Computed values

| crystal | case | method | remark | ¹⁷O quadrupole coupling C_Q (eQV_zz/h) [MHz] | quadrupole asymmetry parameter η |
|---|---|---|---|---|---|
| a-InGaZnO$_4$ (low density, 4.75 g/cc) | O atom (bonded to 2 Ga and 1 Zn at 1.81 to 1.98 Å), melt-quench model no. 4, without defects | DFT (r2SCAN) | such values missed their lab check; a learned potential made the glass | 4.26 | 0.66 |